DFT results

compound & system & functional & remark & result \\
\hline
reaction MoO2(acac)2* → MoO2(CH3C(O)CC(CH3)O)(acac)* + H* on Mo(110) precovered with 24.0 B per nm² & 1.75 nm² cell, acac: acetylacetonate & harmonic transition-state theory on rev-vdW-DF2 & this method missed its lab check on clean surfaces' barriers; the barrier may be too high, as the path starts above the reactants' lowest state; the search may have missed a lower arrangement of the layer; may be too fast, as any rise to the separated fragments isn't counted & log10 of the reaction probability per gas-surface collision at 300 °C 0.0 \\
zircon-type hafnium silicate & B_Si-V_O pair, charge 0, Cs symmetry, local vibrational mode: the highest of 2 & RPBE at r2SCAN's lattice & its lab check passed, but had no case like this & ω_harm 1214 cm-1 \\